orthorhombic CuPt₂Ni₂ (space group Immm, No. 71) by r²SCAN → unscreened plasma energy of free electrons 5.52 eV, least unscreened plasma energy over polarisations 4.53 eV, plasmonic quality −ε1/ε2 at 633 nm 0.68, sunlight absorbed by an opaque piece 28 %, daylight through a 10 nm film 21 %, width of hyperbolic range 0.00 eV
rhombohedral Co₃Ni₃Se₈ (space group R3̄m, No. 166) by r²SCAN → unscreened plasma energy of free electrons 2.89 eV, lowest plasmon 20.95 eV, sunlight absorbed by an opaque piece 46 %, daylight through a 10 nm film 25 %, width of hyperbolic range 0.00 eV, mean interband ε2 from 800 to 2500 nm 30
La2Pt6GaB (space group I4mm) by r²SCAN → unscreened plasma energy of free electrons 3.57 eV, lowest plasmon 13.16 eV, plasmonic quality −ε1/ε2 at 633 nm 0.23, sunlight absorbed by an opaque piece 41 %, daylight through a 10 nm film 21 %, width of hyperbolic range 0.00 eV
Nb12AlSn3 (space group Pmmm) by r²SCAN → unscreened plasma energy of free electrons 2.99 eV, least unscreened plasma energy over polarisations 2.91 eV, lowest plasmon 18.94 eV, sunlight absorbed by an opaque piece 39 %, daylight through a 10 nm film 19 %, width of hyperbolic range 0.00 eV
monoclinic Pm₂Pr₃CeN₆ (space group C2/m, No. 12) by r²SCAN → unscreened plasma energy of free electrons 2.86 eV, least unscreened plasma energy over polarisations 2.77 eV, lowest plasmon 12.34 eV, sunlight absorbed by an opaque piece 69 %, daylight through a 10 nm film 56 %, width of hyperbolic range 0.00 eV
FeAl2 (space group Cmcm) by r²SCAN → unscreened plasma energy of free electrons 4.50 eV, least unscreened plasma energy over polarisations 3.69 eV, lowest plasmon 17.86 eV, sunlight absorbed by an opaque piece 48 %, daylight through a 10 nm film 22 %, width of hyperbolic range 0.00 eV
tetragonal AlTaSc (space group P4/nmm, No. 129) by r²SCAN → unscreened plasma energy of free electrons 3.57 eV, least unscreened plasma energy over polarisations 1.62 eV, lowest plasmon 16.28 eV, plasmonic quality −ε1/ε2 at 633 nm 0.18, sunlight absorbed by an opaque piece 43 %, daylight through a 10 nm film 27 %
MgZnGa (space group P-6m2) by r²SCAN → unscreened plasma energy of free electrons 8.32 eV, least unscreened plasma energy over polarisations 6.92 eV, lowest plasmon 2.68 eV, width of clear window above plasmon 0.00 eV, sunlight absorbed by an opaque piece 24 %, daylight through a 10 nm film 8 %